{"compound": "wurtzite GaN", "space_group": "P63mc", "system": "Fe on Ga's site next to Mg on Ga's site, charge 0, spin 2, about Cs symmetry, nucleus: Ga with 4 N at 1.94 to 1.97 Å, 3.2 Å from the atom with the most spin, mean of 2 alike", "method": "r²SCAN on HSE06 geometries", "remark": "the isotropic part lacks core polarization; in a test radical the isotropic part was over 25% off the all-electron value", "isotropic ⁶⁹Ga hyperfine coupling a [MHz]": 12.0, "axial ⁶⁹Ga hyperfine coupling b (A∥ = a + 2b) [MHz]": 1.21}
{"compound": "beta-Ga2O3", "space_group": "C2/m", "system": "In on Ga's site next to a vacancy of Ga, charge -2, spin 1/2, on the Ga site with 4 O at a mean 1.84 Å and the Ga site with 6 O at a mean 2.00 Å, about Cs symmetry, nucleus: Ga with 6 O at 1.87 to 2.19 Å, part of the defect, 6.53 Å from the atom with the most spin", "method": "DD-PBE0 on HSE06 geometries", "remark": "the isotropic part lacks core polarization", "isotropic ⁶⁹Ga hyperfine coupling a [MHz]": -0.57, "axial ⁶⁹Ga hyperfine coupling b (A∥ = a + 2b) [MHz]": 0.07}